Formula, Space group, Functional, ΔEf [eV per atom]
Li2Zn3Ge6O16, P21, r2SCAN, -1.87
Cu2CdGeTe2Se2, Fmm2, r2SCAN, -0.30